At the DFT (r2SCAN) level, Zr2Se (No. 58) shows a mean Bader basin volume V_Bader of Zr of 18.7 Å³ and a mean Bader basin volume V_Bader of Se of 23.4 Å³.

At the DFT (r2SCAN) level, In2Zn15Sr2 (No. 166) shows a mean Bader basin volume V_Bader of Sr of 18.4 Å³, a mean Bader basin volume V_Bader of Zn of 16.8 Å³ and a mean Bader basin volume V_Bader of In of 21.1 Å³.